When CuBe3AlO5 (space group P63mc) is calculated with r2SCAN+U, the bulk modulus K is 208 GPa.
When Zn5Ga3Al2As5S5 (space group Pmm2) is calculated with DFT (r2SCAN), the bulk modulus K is 75 GPa.
When La3Pd4Se (space group P4/mmm) is calculated with DFT (r2SCAN), the bulk modulus K is 79 GPa.
When CaMgS2 (space group R-3m) is calculated with DFT (r2SCAN), the bulk modulus K is 70 GPa.
When L10 manganese aluminum is calculated with DFT (r2SCAN), the bulk modulus K is 97 GPa.
When Mn5FeCr6N12 (space group P4/mmm) is calculated with DFT (r2SCAN), the bulk modulus K is 240 GPa.
When IrCuGe2 (space group Pnnm) is calculated with DFT (r2SCAN), the bulk modulus K is 161 GPa.
When ScPtP (space group Pnma) is calculated with DFT (r2SCAN), the bulk modulus K is 154 GPa.
When CaMnCrO4 (space group Pc) is calculated with r2SCAN+U, the bulk modulus K is 176 GPa.
When CuPo (space group P63mc) is calculated with r2SCAN+rVV10, the bulk modulus K is 54 GPa.
We ran DFT (r2SCAN) on half-Heusler MgPtSn and found that its bulk modulus K is 103 GPa.
When AgMgInSe3 (space group Cm) is calculated with r2SCAN+rVV10, the bulk modulus K is 52 GPa.
When Li2NbNi5Sb2 (space group I4/mmm) is calculated with DFT (r2SCAN), the bulk modulus K is 67 GPa.
We ran DFT (r2SCAN) on Zn3Al6SiP4Se8 (space group I-4) and found that its bulk modulus K is 60 GPa.
We ran r2SCAN+U on BaNiAs2O7 (space group P-1) and found that its bulk modulus K is 53 GPa.
We ran r2SCAN+rVV10 on Dy2O2I (space group P-3m1) and found that its bulk modulus K is 80 GPa.